Calculated properties

Formula; Symmetry; observed; Theory; Remark; Heat of formation [eV atom⁻¹]
Li2Ce; Fd-3m; -; SevenNet-l3i5 (machine-learned potential); -; 0.23
MoVTe4; P-6m2; -; PET-OMat-S (machine-learned potential); doubtful: it includes the strain energy of another functional's geometry; -0.29
NbTiN2; P-6m2; -; r²SCAN; -; -1.50
CdTiO2Cl2; Pmm2; -; PBE+D3(BJ); -; -1.90
TiNb3N2; Imm2; -; r²SCAN; -; -1.07
Bi3N5; Imm2; -; PET-OMat-S (machine-learned potential); -; 1.27
tritellurium dichloride; P2_1/c; formation enthalpy = -154.14 kJ/mol (298.15 K, e.m.f.); r2SCAN+D3(BJ); -; -0.40
ZrTaNb2N4; P4/mmm; -; PBEsol; -; -1.36
Pb4S2SeTe; Pm; -; rev-vdW-DF2; -; -0.52
Hg2Ge2N3Cl3; R3; -; r²SCAN; -; 0.01
CuRu2P2I2; F-43m; -; PBE; -; -0.18
FeMnB; Fmmm; -; LDA; doubtful: it includes the strain energy of another functional's geometry; -0.38